Calculated properties

Crystal & Case & Theory & Remark & Result \\
\hline
underdense amorphous InGaZnO$_4$ of density 5.24 g/cm³ & Zn atom (bonded to 3 O and 1 H; to 4 O without the defect; 2.02 Å from the defect) at an O vacancy holding two H (charge +2; as one H on metal and a hydroxyl; the missing O was bonded to 2 Ga and 1 Zn; nearest metals Ga at 1.8 Å, Zn at 2.0 Å, Ga at 2.7 Å, Zn at 3.1 Å and Zn at 3.6 Å) & LAK on r2SCAN geometries & such values missed their lab check; a learned potential made the glass & ⁶⁷Zn quadrupolar coupling constant C_Q 40.5 MHz \\
a-InGaZnO (In:Ga:Zn = 4:2:3) & Zn atom (bonded to 4 O; 3.92 Å from the defect) at interstitial H (charge -1; as H on metal; nearest metals In at 1.8 Å, In at 2.0 Å, Ga at 2.1 Å, In at 2.6 Å and In at 3.5 Å) & HSE06 on r2SCAN geometries & such values missed their lab check; a learned potential made the glass; usually not the lowest form at this charge & ⁶⁷Zn quadrupolar coupling constant C_Q -18.4 MHz \\
amorphous In-Zn oxide (In:Zn = 1:3) & Zn atom (bonded to 4 O; 3.45 Å from the defect) at an O vacancy holding one H (charge +1; as H on metal; the missing O was bonded to 1 In and 3 Zn; nearest metals Zn at 1.9 Å, In at 2.1 Å, Zn at 2.3 Å, Zn at 2.8 Å and Zn at 3.2 Å) & LAK on r2SCAN geometries & such values missed their lab check; a learned potential made the glass & ⁶⁷Zn quadrupolar coupling constant C_Q 38.7 MHz \\
a-InGaZnO (In:Ga:Zn = 1:3:6) & Zn atom (bonded to 4 O at 1.90 to 2.08 Å), defect-free, melt-quenched sample 3 & r2SCAN with semicore states & such values missed their lab check; a learned potential made the glass & ⁶⁷Zn quadrupolar coupling constant C_Q -15.6 MHz \\
a-InGaZnO (In:Ga:Zn = 1:1:2) & Zn atom (bonded to 4 O; 3.53 Å from the defect) at an O vacancy holding one H (charge +1; as H on metal; the missing O was bonded to 1 In, 1 Ga and 2 Zn; nearest metals Zn at 2.0 Å, Zn at 2.0 Å, In at 2.2 Å, Ga at 2.5 Å and Zn at 3.4 Å) & r2SCAN meta-GGA & such values missed their lab check; a learned potential made the glass & ⁶⁷Zn quadrupolar coupling constant C_Q 18.2 MHz; EFG tensor asymmetry 0.37 \\